{"formula": "rhombohedral CrBeB3O7", "sg": "R3m", "xc": "r2SCAN+U", "V/N [A^3/atom]": 8}